AlRu (space group Pm-3m), germanium atoms randomly occupying aluminum lattice sites, 11.8 defects per 100 lattice sites, i.e. 24% of the Al sublattice by PBEsol -> typical Ge–Ge nearest-neighbor distance 3.08 Å, typical distance d(Ge–Al) to the closest Al atom 2.97 Å, typical distance d(Ge–Ru) to the closest Ru atom 2.53 Å, typical Al–Al nearest-neighbor distance 2.93 Å, typical distance d(Al–Ru) to the closest Ru atom 2.56 Å, typical Ru–Ru nearest-neighbor distance 2.94 Å
ScAl3 (space group Pm-3m), germanium atoms randomly occupying aluminum lattice sites, 12.0 defects per 100 lattice sites, i.e. 16% of the Al sublattice by PBEsol -> typical Ge–Ge nearest-neighbor distance 3.02 Å, typical distance d(Ge–Sc) to the closest Sc atom 2.81 Å, typical distance d(Ge–Al) to the closest Al atom 2.85 Å, typical Sc–Sc nearest-neighbor distance 3.99 Å, typical distance d(Sc–Al) to the closest Al atom 2.86 Å, typical Al–Al nearest-neighbor distance 2.84 Å